Simulation summary

ordered Hg0.5Mg0.5Te (space group R3m), (11-20) facet, 6.9 Å film; GGA-PBEsol; electron affinity 3.96 eV
tetragonal ZrOS, (100) facet, 19.9 Å film; GGA-PBE; electron affinity 4.76 eV
BaSnS2 (barium tin sulfide) (space group P21/c), (010) facet, 12.0 Å film; GGA-PBE; electron affinity 1.95 eV
ordered HgS0.5Se0.5 (space group P3m1), (11-20) facet, 8.5 Å film; r²SCAN; electron affinity 4.62 eV
AlB2N3 (space group Cc), (010) facet, 4.0 Å film; GGA-PBEsol; electron affinity 3.39 eV
SnGeSb2Te5 (space group Cm), (010) surface, 12.4 Å film; r²SCAN; electron affinity 3.97 eV
Ca2PbO4 (calcium lead oxide) (space group Pbam), (010) facet, 9.9 Å film; HSE06@PBE; electron affinity 3.51 eV
RuSe2 (ruthenium selenide) (space group Pa-3), (001) facet, 11.9 Å film; HSE06@PBE; electron affinity 4.39 eV